Formula	Symmetry	Case	Method	Remark	Result
Si	Fd-3m	Ag on Si's site at the 90° Shockley partial, Burgers vector 1/6⟨112⟩, line along ⟨110⟩, glide plane (111), core structure: glide set, with the double-period reconstruction, one defect per 15.4 Å of line	r2SCAN	this method missed its lab check	binding energy to the dislocation (positive = attractive) for a mid-gap Fermi level, charge state -1 at the core and 0 in the bulk 1.32 eV; Eb to the dislocation (q = +1, Eb > 0 attractive) 1.14 eV; Eb to the dislocation (q = 0, Eb > 0 attractive) 1.11 eV; Eb to the dislocation (q = -1, Eb > 0 attractive) 1.48 eV
As1 Ga1	No. 216	Zn_Ga at the perfect screw dislocation, Burgers vector 1/2⟨110⟩, line along ⟨110⟩, core structure: glide set, reconstructed with a double period, one defect per 16.0 Å of line	r2SCAN	this method missed its lab check in Si	binding energy to the dislocation (positive = attractive) at a Fermi level 0.14 eV above the VBM 0.48 eV; binding energy to the dislocation (positive = attractive) at a Fermi level 0.79 eV above the VBM 0.22 eV
C1 Si1	No. 216	Si vacancy at the C-type core of the pure-edge Lomer dislocation, Burgers vector 1/2⟨110⟩, line along ⟨110⟩, glide plane (001), core structure: 5/7 ring, one defect per 12.3 Å of line	HSE06 on r2SCAN geometries	the same calculation in r2SCAN missed its lab check in Si; the crystal between the cell's cores is strongly sheared; a neighbour fills the vacancy at the core or in the bulk	binding energy to the dislocation (positive = attractive) for a mid-gap Fermi level, charge state +1 at the core and +2 in the bulk 2.60 eV; Eb to the dislocation (q = +2, Eb > 0 attractive) 1.81 eV; Eb to the dislocation (q = +1, Eb > 0 attractive) 2.92 eV
Ge	No. 227	titanium interstitial at the 90° Shockley partial, Burgers vector 1/6⟨112⟩, line along ⟨110⟩, glide plane (111), core structure: glide set, with the double-period reconstruction, one defect per 16.1 Å of line	HSE06 on r2SCAN geometries	the same calculation in r2SCAN missed its lab check in Si; an electronic state is unsure	binding energy to the dislocation (positive = attractive) at a Fermi level 0.04 eV above the VBM 0.35 eV; binding energy to the dislocation (positive = attractive) at a Fermi level 0.61 eV above the VBM 0.99 eV
In1 P1	No. 216	Li_i at the P core of the perfect 60° dislocation, Burgers vector 1/2⟨110⟩, line along ⟨110⟩, glide plane (111), core structure: glide set, with a 5/7 ring and a single period, one defect per 16.7 Å of line	HSE06 on r2SCAN geometries	the same calculation in r2SCAN missed its lab check in Si; includes the potential of a charged line, which depends on the cell	Eb to the dislocation (q = +1, Eb > 0 attractive) 0.53 eV